Mg2ScSn (space group P4/mmm), at 6 GPa
functional: HISS
average DOS within approximately ±0.2 eV of the Fermi level: 0.267 states/eV per atom
Fermi velocity averaged over the Fermi surface: 8.575 10⁵ m/s

InAl5 (space group P4/mmm)
functional: DFT-PBEsol
average DOS within approximately ±0.2 eV of the Fermi level: 0.441 states/eV per atom
Drude plasma energy ħω_p averaged over directions: 11.60 eV
intraband plasma frequency ω_p (E ∥ ab): 11.94 eV
bare c-axis plasma frequency ω_p,c: 10.91 eV
direction-averaged resistivity scaling figure of merit (ρ_0λ): 5.485 10⁻¹⁶ Ω m²
resistivity–mean free path product in the basal plane: 5.192 10⁻¹⁶ Ω m²

ScAl2B6 (space group P6/mmm)
functional: DFT (LDA)
average DOS within approximately ±0.2 eV of the Fermi level: 0.184 states/eV per atom

BaCu2 (space group Fd-3m)
functional: DFT (LDA)
average DOS within approximately ±0.2 eV of the Fermi level: 0.349 states/eV per atom
VRH shear modulus G: 19.28 GPa
Hill Young's modulus E_H: 52.30 GPa
elastic stiffness c11: 87.91 GPa
elastic stiffness c12: 47.11 GPa
elastic stiffness c44: 18.56 GPa

BaPt2Zn2 (space group I4/mmm)
functional: DFT (LDA)
average DOS within approximately ±0.2 eV of the Fermi level: 0.373 states/eV per atom

CrB-type VB (space group Cmcm)
functional: DFT (LDA)
average DOS within approximately ±0.2 eV of the Fermi level: 0.312 states/eV per atom
Fermi velocity averaged over the Fermi surface: 3.964 10⁵ m/s

MnGaGe (space group P4/nmm), -0.8% uniaxial strain along [100]
functional: BEEF-vdW
average DOS within approximately ±0.2 eV of the Fermi level: 0.488 states/eV per atom
near-E_F spin polarization: 24.16 %
maximum site-projected spin moment: 2.309 Bohr magnetons
expt.: unstrained MnGaGe (Cu2Sb type, P4/nmm): ordered moment = 1.66 μB (for Mn, M(I) site)

TiNb6Ga (space group Amm2)
functional: optB88-vdW
average DOS within approximately ±0.2 eV of the Fermi level: 1.128 states/eV per atom

Ti3HfCu2 (space group P4/mmm)
functional: DFT-PBEsol
average DOS within approximately ±0.2 eV of the Fermi level: 1.118 states/eV per atom
near-E_F spin polarization: 1.89 %
VRH shear modulus G: 48.68 GPa
Hill Young's modulus E_H: 129.8 GPa
elastic stiffness c11: 186.1 GPa
elastic stiffness c12: 86.97 GPa

KCu4S3 (space group P4/mmm)
functional: DFT-PBEsol
remark: doubtful: the average over energy may be far from the value at the Fermi level itself, and can even change the other way
average DOS within approximately ±0.2 eV of the Fermi level: 0.461 states/eV per atom

CaPtAuIn (space group R3m), on the lattice of SrPtAuIn
functional: LDA (VWN)
average DOS within approximately ±0.2 eV of the Fermi level: 0.473 states/eV per atom
Fermi velocity averaged over the Fermi surface: 7.179 10⁵ m/s

Rb2CdF6 (space group Fm-3m)
functional: vdW-DF-cx
remark: doubtful: a missing or small moment may come from starting with too little spin, or none
average DOS within approximately ±0.2 eV of the Fermi level: 1.004 states/eV per atom

ZrFe2Si2 (space group I4/mmm), on the lattice of GdFe2Si2
functional: WC
average DOS within approximately ±0.2 eV of the Fermi level: 0.756 states/eV per atom

PtPd2Li (space group P4/mmm)
functional: DFT-HSE06
average DOS within approximately ±0.2 eV of the Fermi level: 0.602 states/eV per atom
Fermi velocity averaged over the Fermi surface: 4.598 10⁵ m/s
VRH shear modulus G: 48.87 GPa
Hill Young's modulus E_H: 131.8 GPa
elastic stiffness c11: 190.2 GPa
elastic stiffness c12: 93.89 GPa

NbAg4 (space group I4/m), -3% biaxial strain in the (001) plane
functional: BEEF-vdW
average DOS within approximately ±0.2 eV of the Fermi level: 0.945 states/eV per atom
elastic strain energy: 9.831 meV/atom
mean in-plane stress σ_∥ (positive = tensile): -3.383 GPa

W2Rh (space group Fd-3m)
functional: rev-vdW-DF2
average DOS within approximately ±0.2 eV of the Fermi level: 0.710 states/eV per atom

TiPdZnAl (space group F-43m)
functional: DFT-r2SCAN
average DOS within approximately ±0.2 eV of the Fermi level: 0.462 states/eV per atom
Fermi velocity averaged over the Fermi surface: 4.325 10⁵ m/s
Drude plasma energy ħω_p averaged over directions: 4.405 eV
direction-averaged resistivity scaling figure of merit (ρ_0λ): 12.84 10⁻¹⁶ Ω m²

Sn3Ge5 (space group Amm2)
functional: TPSS
average DOS within approximately ±0.2 eV of the Fermi level: 0.079 states/eV per atom

HfMoSn (space group I4/mmm)
functional: DFT-PBEsol
average DOS within approximately ±0.2 eV of the Fermi level: 0.724 states/eV per atom

IrSi2 (space group Fm-3m)
functional: WC
average DOS within approximately ±0.2 eV of the Fermi level: 0.335 states/eV per atom
Fermi velocity averaged over the Fermi surface: 7.822 10⁵ m/s

YAgAl (space group P-62m)
functional: DFT-HSE06
average DOS within approximately ±0.2 eV of the Fermi level: 0.474 states/eV per atom

AlPd2 (space group I4/mmm), on the lattice of AlAu2
functional: DFT-PBEsol
average DOS within approximately ±0.2 eV of the Fermi level: 0.441 states/eV per atom
Fermi velocity averaged over the Fermi surface: 6.970 10⁵ m/s

TiMo5 (space group Cmmm)
functional: vdW-DF3-opt2
average DOS within approximately ±0.2 eV of the Fermi level: 0.480 states/eV per atom

Zr3Ti3Te4 (space group Amm2), +2% uniaxial strain along [100], other dimensions held
functional: r²SCAN-L
remark: doubtful
average DOS within approximately ±0.2 eV of the Fermi level: 0.526 states/eV per atom

In7Sn2 (space group P-31m), -0.8% biaxial strain in the (11-20) plane
functional: HSE12s
remark: doubtful
average DOS within approximately ±0.2 eV of the Fermi level: 0.417 states/eV per atom

VNiSi (space group P63/mmc)
functional: SOGGA
average DOS within approximately ±0.2 eV of the Fermi level: 0.929 states/eV per atom

V2B3 (space group Cmcm), +2% biaxial strain in the (001) plane, other dimensions held
functional: r²SCAN+D3(BJ)
average DOS within approximately ±0.2 eV of the Fermi level: 0.393 states/eV per atom
elastic strain energy: 14.72 meV/atom
mean in-plane stress σ_∥ (positive = tensile): 13.81 GPa

Hf2Zr2O (space group P4/mmm)
functional: DFT-PBEsol
average DOS within approximately ±0.2 eV of the Fermi level: 0.715 states/eV per atom
VRH shear modulus G: 74.84 GPa
Hill Young's modulus E_H: 191.0 GPa
elastic stiffness c11: 223.4 GPa
elastic stiffness c12: 97.79 GPa
elastic stiffness c13: 104.7 GPa

ordered Ta0.5Nb0.5VN2 (space group Pmm2)
functional: optPBE-vdW
average DOS within approximately ±0.2 eV of the Fermi level: 0.126 states/eV per atom

BaSr2InO (space group P4/mmm)
functional: DFT-HSE06
average DOS within approximately ±0.2 eV of the Fermi level: 0.716 states/eV per atom
elastic stiffness c11: 46.05 GPa
elastic stiffness c12: 49.39 GPa
elastic stiffness c13: 19.80 GPa
elastic stiffness c33: 65.48 GPa
elastic stiffness c44: 29.81 GPa

Nb3In (space group P4/mmm)
functional: vdW-DF3-opt1
average DOS within approximately ±0.2 eV of the Fermi level: 0.642 states/eV per atom

ZnGeAs2 (space group R3m)
functional: DFT-r2SCAN
average DOS within approximately ±0.2 eV of the Fermi level: 0.126 states/eV per atom
relative total energy (I-42d phase taken as zero): 71.39 meV/atom